Calculated properties

With r2SCAN, we obtain for an O atom (bonded to 1 In, 1 Ga and 1 Zn; to 2 In, 1 Ga and 1 Zn without the defect; 3.44 Å from the defect) at interstitial H (charge -1; as a hydroxyl; nearest metals Zn at 2.6 Å, Ga at 2.7 Å, In at 2.7 Å, Zn at 2.8 Å and Ga at 2.8 Å) in amorphous InGaZnO4 (remark: not checked against measurements; a learned potential made the glass; metals trap two of the electrons, and in HSE06 such forms are almost never as stable as charge +1; without the cell's charged background, about 0.2 eV higher per unit of positive charge; with the core hole its sign may differ) an O 1s binding energy shift in the initial-state approximation, relative to the O mean in the pristine film of -0.41 eV and an initial-state O 1s core-level shift (CLS) from the same atom's binding energy in the pristine structure of -0.61 eV.